* baddeleyite (zirconium dioxide), C in an interstitial position, charge +3, spin 1/2, about C1 symmetry, nucleus: O with 4 Zr at 2.12 to 2.27 Å, 3.02 Å from the atom with the most spin: HSE06 (remark: this charge is never the stable one) isotropic part of the ¹⁷O hyperfine tensor -5.59 MHz, ¹⁷O anisotropic hfi parameter (A∥ − a)/2 -2.98 MHz, ¹⁷O CQ -0.76 MHz, EFG asymmetry (Vxx − Vyy)/Vzz 0.36, Voronoi atomic spin population ρ 0.019 electrons, s-orbital spin population in the atom's PAW sphere 0.001 electrons
* MoPt2Si3 [Pmc21], r2SCAN structure, axes a < c < b: r2SCAN + Boltzmann transport with a constant mean free path (remark: not checked against measurements) orbital MR (B ⊥ I, Bλ = 100 T nm, three-axis average) 0.62 %, orbital MR (B ⊥ I, Bλ = 1000 T nm, three-axis average) 30 %, orbital Δρ/ρ (B ∥ I, three-axis average, Bℓ = 100 T nm) 0.19 %, orbital Δρ/ρ (B ∥ I, three-axis average, Bℓ = 1000 T nm) 6.8 %
* F on O's site in amorphous In-Ga-Zn oxide (In:Ga:Zn = 5:1:3), mean over sites: DD-PBE0 (remark: a learned potential made the glass; not checked against measurements; the sites that gave a value needn't be typical) reaction energy ΔE for V_O (charge 0) + ½F2 → filled site (charge +1) with EF at the conduction band minimum (negative if favourable) -4.40 eV, reaction energy ΔE for V_O (charge +2) + ½F2 → filled site (charge +1) with EF at the conduction band minimum (negative if favourable) -4.45 eV
* an isolated pair of neutral Sb and I atoms, lowest electronic state found, relative to the separate atoms: scalar-relativistic PBE0 (remark: not checked against measurements) V(r = 0.35 Å) 9763.7 eV, V(r = 0.4 Å) 6849.1 eV, V(r = 0.45 Å) 4952.1 eV, V(r = 0.5 Å) 3663.9 eV, V(r = 0.6 Å) 2064.8 eV, V(r = 0.7 Å) 1222.5 eV
* low-density non-crystalline InGaZnO4 (mass density 5.24 g/cm³), In atom (bonded to 5 O at 2.10 to 2.19 Å), defect-free quenched configuration #5: r2SCAN with semicore states (remark: such values missed their lab check, which had only other elements; a learned potential made the glass) ¹¹⁵In quadrupole coupling C_Q (eQV_zz/h) -170 MHz
* amorphous Al2O3 with 7.2 OH per nm², reaction O-H* + Mo(PhEt)2 → O-Mo(PhEt)(PhEt·H)* (Mo(PhEt)2 = bis(ethylbenzene)molybdenum) at a full inhibitor layer of (dimethylamino)trimethylsilane (bound by SiMe3(NMe2) + H* → SiC3H9* + C2H7N; 2.7 per nm²), 1.11 nm² cell: r2SCAN+rVV10 (remark: a spectator ligand has slipped on or left its metal; one patch of a glass that a learned potential made; the slab has a lower form) transition-state Bader charge of the reacting O atom -1.44 e, transition-state Bader charge of the reacting H atom 0.18 e, transition-state Bader charge of the reacting Mo atom 1.29 e, transition-state Bader charge of the reacting C atom -0.17 e
* S vacancy filled by NH3 in a freestanding 2H-MoS2 monolayer: r2SCAN+rVV10 + spin-orbit coupling (remark: such values missed their lab check) transition level ε(2+/1+) measured from the VBM -0.69 eV, transition level ε(2+/1+) measured down from the CBM 2.42 eV, vacuum-aligned ε(+2/+1) -6.81 eV
* tetragonal HfO2 in P42/nmc with Ta at 12.5% of the cation sites and cation vacancies at 3.12% of the cation sites for charge neutrality, σ = 0, single SQS configuration, Hf27Ta4O64: r2SCAN+rVV10 (remark: not checked against measurements; the tetragonal cell is distorted, and is tetragonal only on average) mean optical dielectric constant 4.82
* gaseous Mo(MeCp)(CO)2⁺, triplet, cation of: dicarbonyl(methylcyclopentadienyl)molybdenum: ωB97X-D3(BJ) (remark: a ground state's spin is unsure) zero-point energy 3.526 eV
* Cl-atom loss on electron ionization of gaseous TiCl4(CO) (products: TiCl3(CO)⁺ + Cl + 2 e⁻): B2GP-PLYP-D3(BJ)//ωB97X-D3(BJ) (remark: not checked against measurements) thermodynamic threshold energy at 0 K 11.35 eV
* Ga/F co-substituted polar orthorhombic Hf0.5Zr0.5O2, Ga at 6.25% of the cation sublattice and F at 3.12% of the anion sublattice, no applied stress, random alloy modelled by one Hf15Zr15Ga2O62F2 SQS, single-domain, axis convention: 1 the longest axis, 3 parallel to P on the fluorite-referenced branch: LDA (remark: not checked against measurements) C44 80 GPa, C55 81 GPa, C66 122 GPa
* B/P co-doped amorphous silica (3 B and 2 P per 14 Si, Si28B6P4O75 supercell), reaction P-O + NH3 → P-NH2 + H-O of one molecule with one P-O bond, one typical scissile bond of 1.57 Å, first coordination shell of the attacked P: 4 O, of the leaving O: 1 P and 1 Si subtending 138°: PBE0-D3(BJ) on r2SCAN+rVV10 geometries (remark: not checked against measurements; the glass is a bond-switching model; other bonds change too) insertion energy of the intact molecule from the gas phase to a site beside the bond in the empty glass -0.47 eV